Computed values

compound, space group, case, method, remark, substitution energy [eV]
Sc2Fe3Ir, R-3m, "Mn on the Fe site, 1 in 12", PET-OMat-S (machine-learned potential), -, 0.14
Heusler TiCu2Al, -, "Co on the Al site, 1 in 8", PBEsol, -, 1.21
A15 Ti3Pt, -, "Nb on the Ti site, 1 in 24", r2SCAN+SOC, doubtful: it includes the strain energy of another functional's geometry, 0.09
Sc4AsTe3, I4/mmm, "Br on the Te site (site 1 of 2), 1 in 12", r2SCAN, -, 0.41
PtNi2Al3, P4/mmm, "Cd on the Al site (14-fold site), 1 in 12", r2SCAN, doubtful, 1.64
Hf2Zr2CN, Cmmm, "O on the N site, 1 in 4", SevenNet-l3i5 (machine-learned potential), -, -1.23
CuGa3As2Se2, P-4m2, "Bi on the As site, 1 in 8", r2SCAN+D3(BJ)+SOC, doubtful: it includes the strain energy of another functional's geometry, 1.54
β-CuCNS, P63mc, "Ni on the Cu site, 1 in 8", HSE06, doubtful: it includes the strain energy of another functional's geometry, 0.41
ordered Mg0.25Hg0.25Zn0.5Te, I-4, "Li on the Zn site (site 1 of 2), 1 in 8", PBEsol, doubtful, -0.13
ordered Mg0.25Zn0.75S0.625Se0.375, P3m1, "Al on the Zn site (site 3 of 6), 1 in 18", PBEsol, -, 0.95
Sr3NiIrO6, R-3c, "Al on the Ni site, 1 in 4", BEEF-vdW, doubtful: it includes the strain energy of another functional's geometry, -4.93
SnGeBi2Te5, R3m, "Cl substituting for Te (next to 6 Bi), 1 in 20", SCAN, doubtful: it includes the strain energy of another functional's geometry, -0.58
SnPt4S10, P-1, "In on the Pt site (site 2 of 2), 1 in 8", rVV10, -, 0.37
La2PtGe3, Pmm2, "Ca on the La site (next to 8 Ge and 4 Pt), 1 in 8", r2SCAN+SOC, doubtful: it includes the strain energy of another functional's geometry, 0.78
BaTiO3, C2221, "Sb substituting for Ti (site 2 of 2), 1 in 6", r2SCAN, doubtful, 6.38
wurtz-stannite copper zinc silicon sulfide, -, "Ga on the Si site, 1 in 4", PBEsol, -, 0.28